Simulation summary

Formula & System & Method & Remark & Result \\
\hline
the reaction Ti(NH2)I4* → Ti(NH)I4* + H* on N/Ti-terminated TiN(100) & - & rev-vdW-DF2 & - & r(N···H) of the scissile bond in the transition structure 1.40 Å; modulus of the imaginary harmonic frequency of the transition structure on a rigid slab 1382 cm^-1; total net Bader charge of the adsorbed species in the TS geometry -0.86 e; ZPE difference between transition state and initial state -0.15 eV \\
hafnon (HfSiO$_{4}$) & oxygen divacancy, charge -1, spin 1/2, about C1 symmetry, nucleus: Hf with 7 O at 2.11 to 2.28 Å, 3.49 Å from the atom with the most spin & HSE06 hybrid DFT & this charge is never the stable one & spin density integrated over the atom's Voronoi cell 0.131 electrons; site-projected net spin of s character (PAW sphere) 0.002 electrons; p-orbital spin population in the atom's PAW sphere 0.003 electrons; d-orbital spin population in the atom's PAW sphere 0.097 electrons \\
α-cristobalite SiO$_{2}$(101) with a surface NH$_{2}$ density of 4.9 nm⁻² & band of the C-H stretch of CH3 bonded to N (mixed with the antisymmetric C-H stretch of CH3 bonded to C; the higher in wavenumber of 2 such; 2 modes per cell) at the reacting site after the step N-H* + Hf(NEtMe)4 → N-Hf(NEtMe)3* + HNEtMe, 1.6 nm² cell & rev-vdW-DF2 & one of several forms of this termination; the product may have lower forms & average interatomic distance in the bonds that stretch 1.101 Å \\
isolated Ru atom on suspended defect-free graphene, strained 2% biaxially in tension & - & r²SCAN+rVV10 & not checked against measurements; the saddle is unconfirmed; assumes that the spin changes freely & activation energy for penetration of the sheet from the site where it lands 7.46 eV \\
the reaction CH3C(CH)CHC(CH)CH3* + O* → CH3C(C)CHC(CH)CH3* + OH* on Ru(10-15) & - & rev-vdW-DF2 & - & r(C···H) of the scissile bond in the transition structure 1.33 Å; length of the forming H-O bond in the transition state 1.35 Å; modulus of the imaginary harmonic frequency of the transition structure on a rigid slab 1379 cm^-1; total net Bader charge of the adsorbed species in the TS geometry -1.52 e; ZPE difference between transition state and initial state -0.19 eV \\
Si & substitutional vanadium, charge 0, spin 1/2, about D2d symmetry, nucleus: V with 4 Si at 2.45 to 2.46 Å, part of the defect and with the most spin & r²SCAN on HSE06 geometries & transition-metal guests' couplings missed their lab check; the ground state is unsure; sensitive to the k-mesh; the orbital term is left out, and may be large & ⁵¹V isotropic HFCC 69.5 MHz; ⁵¹V anisotropic hyperfine coupling constant b (A$_{∥}$ = A$_{iso}$ + 2b) -59.5 MHz \\
glassy InGaZnO$_{4}$ & O atom (neighbours Ga at 1.88 Å (which has 4 O), Zn at 1.97 Å (4 O), In at 2.06 Å (4 O); 2.78 Å from the defect) at an O vacancy (charge +2; the missing O was bonded to 3 In and 1 Ga; nearest metals Ga at 2.1 Å, In at 2.3 Å, In at 2.4 Å, In at 2.5 Å and Zn at 3.1 Å) & r²SCAN with a full core hole & such values missed their lab check; a learned potential made the glass; includes a lasting rearrangement of the glass & change in oxygen K-edge X-ray absorption onset energy from that of the same atom without the defect -0.21 eV; O K-edge XAS centroid shift vs. the same atom in the defect-free structure 0.11 eV \\
V_O in a-Ga-Zn-O (Ga:Zn = 1:2) & 156-atom sample no. 1 & HSE06 hybrid DFT & a learned potential made the glass; not checked against measurements; the RPA puts such levels lower in energy & +2/0 transition level depth below the conduction band edge, from the global-minimum site of each charge state 0.12 eV \\
Si$_{3}$H$_{8}$* → SiH$_{3}$SiH$_{2}$SiH$_{2}$* + H* on the Si/Ti-terminated C54-TiSi$_{2}$(131) surface (lattice parameters a < b < c) & - & optB88-vdW//rev-vdW-DF2 & not checked against measurements; a bond is so stretched that an adsorbate may be little more than its pieces & ΔE$_{r}$ (each adsorbed species calculated separately) -0.65 eV \\
indium zinc oxide (amorphous, 5 In per 1 Zn) & In atom (bonded to 5 O; 3.69 Å from the defect) at an O vacancy (charge 0; the missing O was bonded to 3 In and 1 Zn; nearest metals In at 1.8 Å, Zn at 2.4 Å, In at 2.6 Å, In at 2.7 Å and In at 3.0 Å) & HSE06 on r²SCAN geometries & such values missed their lab check, which had only other elements; a learned potential made the glass; it may ionize in a larger cell & ¹¹⁵In nuclear quadrupole coupling constant (C_Q) 157 MHz \\
cleavage of chlorine from surface-bound Si$_{2}$Cl$_{6}$, with SiCl$_{2}$SiCl$_{3}$ and Cl both staying adsorbed, on Mo$_{3}$Si(110) terminated by silicon & - & harmonic transition-state theory on RPBE//rev-vdW-DF2 & DFT didn't follow the whole path & log10 of the backward rate constant in site⁻¹ s⁻¹ at 300 °C and unit coverages 0.1; log10 of the reactive sticking coefficient at 300 °C -14.8 \\
CH$_{2}$CH(CH)O* on Ir(211) & - & r²SCAN+rVV10//rev-vdW-DF2 & the same calculation in rev-vdW-DF2 missed its lab check & ΔE$_{form}$ with CH$_{4}$, H$_{2}$O and H$_{2}$ gases as the energy reference 2.43 eV \\